With r2SCAN meta-GGA, we obtain for a (100) film of TaWMo (about 13 Å thick, with Nb for the outermost Mo) a density of states N(E) averaged over approximately EF ± 0.2 eV of 0.676 states/eV per atom.
With PET-OMat-S (machine-learned potential), we obtain for Ge substituting for Sn (site 1 of 3) in Pb4Sn3S5Se2 (Cm) (1 in 9) a substitutional energy of 0.5 eV.
With HISS, we obtain for a freestanding sheet of ordered HfS0.5Se1.5 a calculated widest gap in the density of states around EF of 1.783 eV and a calculated electronic gap between occupied and empty levels of 1.783 eV.
With DFT (PBEsol), we obtain for neutral selenium on the rhodium site (Se_Rh) (4-fold site) in Rh5PdSe8 (I-4m2, #119) (28-atom simulation cell, with respect to the elemental phases) a defect formation enthalpy ΔHf of 1.5 eV.
Calculations on stannite Cu2HgGeS4 (I-42m, #121) with HSE06 hybrid DFT yield a calculated widest gap in the density of states around EF of 1.129 eV and a calculated electronic gap between occupied and empty levels of 1.129 eV. When Cu2HgGeS4 (high-temperature orthorhombic, Pmn21) is measured, the band gap is 1.6 eV.
Calculations on a substitutional boron impurity at the nitrogen site (B_N) (next to 6 Mo) in NbMo2CrN4 (P3m1, #156) (on 1 of 16 sublattice sites) with r2SCAN meta-GGA yield a density of states N(E) averaged over approximately EF ± 0.4 eV of 0.475 states/eV per atom.
With DFT (PBEsol), we obtain for PbCuF4 (C2/m, #12) a softest optical mode frequency at q = 0 (negative if unstable) of 83.91 1/cm.
With r2SCAN meta-GGA, we obtain for a substitutional gallium impurity at the aluminum site (Ga_Al) in antiperovskite La3AlN (Pm-3m, #221) (on 1 of 8 sublattice sites) a length of lattice vector a of 5.098 Å, an average of the 12 shortest interatomic distances from the doping site of 3.599 Å and a volume change per atom of -0.224 %.
With mBEEF, we obtain for a Pt2PdB(110) slab (Cmcm, #63) (9.7 Å thick film) a density of states N(E) averaged over approximately EF ± 0.2 eV of 0.584 states/eV per atom.
Calculations on Sc9Ga3O2 (P-3m1, #164) with r2SCAN meta-GGA yield a density of states N(E) averaged over approximately EF ± 0.4 eV of 0.838 states/eV per atom.
Calculations on the (100) surface of La2NBi (P4/nmm) (7.2 Å film) with r2SCAN meta-GGA yield an average distance from each atom to its closest neighbor of 2.586 Å, a slab thickness between the outermost nuclei of 4.881 Å and a minimum nearest-neighbour distance of 2.156 Å.
With DFT (PBEsol), we obtain for ZrTiSn (P-62m, #189) an elastic modulus C33 of 146.7 GPa, an elastic modulus C44 of 78.20 GPa, a Poisson's ratio (Hill) of 0.296, a longitudinal sound velocity vl (polycrystalline) of 5.296 km/s, a vt (polycrystal) of 2.849 km/s and a θD^el of 347.1 K.
With HSE06 hybrid DFT, we obtain for neutral interstitial sulfur (S_i) in ordered CdS0.25Se0.75 (Amm2, #38) (32-atom simulation cell, with respect to the elemental phases) (remark: doubtful: it includes the strain energy of another functional's geometry) a defect formation enthalpy ΔHf of 1.3 eV.
Calculations on a neutral selenium monovacancy (V_Se) (site 3 of 3) in Cd6ZnS4Se3 (R3m, #160) (42-atom simulation cell, with respect to the elemental phases) with rVV10 (remark: doubtful: it includes the strain energy of another functional's geometry) yield a defect formation enthalpy ΔHf of 1.7 eV.
Calculations on a neutral scandium monovacancy (V_Sc) (next to 4 Au, 4 Rh and 6 Sc) in Sc3RhAu2 (P4/mmm, #123) (24-atom simulation cell, with respect to the elemental phases) with SCAN+rVV10 (remark: doubtful: it includes the strain energy of another functional's geometry) yield a defect formation enthalpy ΔHf of 3.6 eV.
With PET-OMat-S (machine-learned potential), we obtain for a perovskite YVO3(100) slab (Pnma, #62) (5.6 Å thick film) a surface energy γ of 1.3 J/m^2.
Calculations on Co3Ni2Cu5 (P3m1, #156) with EAM (force field) yield a Hill shear modulus of 59.23 GPa, a Young's modulus E in the Hill approximation of 156.3 GPa, an elastic modulus C11 of 244.1 GPa, an elastic modulus C12 of 123.6 GPa, an elastic modulus C13 of 75.46 GPa and an elastic modulus C33 of 264.8 GPa.
With DFT (PBEsol), we obtain for a Sc5Pd4Au(110) slab (P4/mmm, #123) (9.2 Å thick film) a density of states N(E) averaged over approximately EF ± 0.2 eV of 0.690 states/eV per atom.
Calculations on an ordered W0.625Mo0.375(10-10) slab (R32, #155) (6.1 Å thick film) with optB88-vdW yield a density of states N(E) averaged over approximately EF ± 0.2 eV of 1.004 states/eV per atom.
Calculations on a neutral tungsten monovacancy (v_W) (site 1 of 2) in W2MoVSe8 (Pmm2, #25) (24-atom simulation cell, with respect to the elemental phases) with rVV10 yield a defect formation enthalpy ΔHf of 4.0 eV.
Calculations on neutral antimony on the copper site (Sb_Cu) (site 1 of 2) in Pd5Cu2Sb (Fmmm, #69) (32-atom simulation cell, with respect to the elemental phases) with HSE06 hybrid DFT (remark: doubtful: it includes the strain energy of another functional's geometry) yield a defect formation enthalpy ΔHf of -1.2 eV.
Calculations on La3Ni4Si2 (C2/m) with HSE06 hybrid DFT yield a density of states N(E) averaged over approximately EF ± 0.2 eV of 0.593 states/eV per atom.
With ωB97X, we obtain for a substitutional arsenic impurity at the phosphorus site (As_P) in KZnP (P6_3/mmc, #194) (on 1 of 8 sublattice sites) a calculated widest gap in the density of states around EF of 5.847 eV and a calculated electronic gap between occupied and empty levels of 5.847 eV.
With PBEsol+DMFT, we obtain for a freestanding sheet of TiCo2Se3 (P2_1/m, #11) (2-layer) a largest long-lived d-shell local moment in the paramagnetic state of 1.216 μB, a max. instantaneous d moment of 1.734 μB and a quasiparticle mass renormalisation of 3.055.
With optB88-vdW, we obtain for a neutral lanthanum monovacancy (V_La) in MgLaSn (P31m, #157) (27-atom simulation cell, with respect to the elemental phases) (remark: doubtful: it includes the strain energy of another functional's geometry) a defect formation enthalpy ΔHf of 1.8 eV.
Calculations on Cu3PS4 (P-43m) with BEEF-vdW yield a density of states N(E) averaged over approximately EF ± 0.4 eV of 0.199 states/eV per atom.
Calculations on a neutral Se vacancy (site 2 of 5) in HfPt3Se5Te3 (P3m1) (36-atom cell) with r2SCAN meta-GGA yield a density of states N(E) averaged over approximately EF ± 0.4 eV of 0.312 states/eV per atom.
Calculations on Y substituting for Hf in HfNb3O6 (R-3) (1 in 4) with DFT (PBEsol) (remark: doubtful: two programs disagree under PBEsol) yield a substitutional energy of 0.3 eV.
With PET-OMAD-S (machine-learned potential), we obtain for Au substituting for Pb (site 1 of 2) in MgPb4S5 (C2/m) (1 in 12) a substitutional energy of 1.6 eV.
Calculations on PtN2O2 (R-3m, #166) with HSE06 hybrid DFT yield a calculated widest gap in the density of states around EF of 3.352 eV and a calculated electronic gap between occupied and empty levels of 3.352 eV.
Calculations on a Sc4Pd5Ag(110) slab (P4/mmm, #123) (9.3 Å thick film) with r²SCAN+SOC yield a workfunction of 3.8 eV.
Calculations on Zr5IrGa2 (I4/mmm, #139) with r2SCAN meta-GGA yield a density of states N(E) averaged over approximately EF ± 0.4 eV of 0.803 states/eV per atom.